rhombohedral Sr$_{4}$MgIn$_{3}$ (space group R-3m, #166) by r²SCAN => elastic constant C$_{33}$ 69.27 GPa, elastic constant C$_{44}$ 16.14 GPa, isotropic Poisson ratio (VRH) 0.228, polycrystalline longitudinal sound velocity 3.486 km s⁻¹, polycrystalline transverse sound velocity 2.068 km s⁻¹, Debye temperature derived from elastic moduli 210.6 K
WAlO4 (space group P21/c), (010) surface, 6.8 Å film by HISS => density of states N(E) averaged over approximately E$_{F}$ ± 0.2 eV 0.377 states/eV per atom